Simulation summary

rock-salt TlBr (Fm-3m)
functional: r2SCAN+rVV10
net spin moment: 0.00 μB/atom

NaAgO (Cmme, No. 67)
functional: r2SCAN
net spin moment: 0.00 μB/atom

SiS2OF6 (P1, No. 1)
functional: r2SCAN+D4
net spin moment: 0.00 μB/atom

Hg3O(SO4) (C2, No. 5)
functional: r2SCAN
net spin moment: 0.00 μB/atom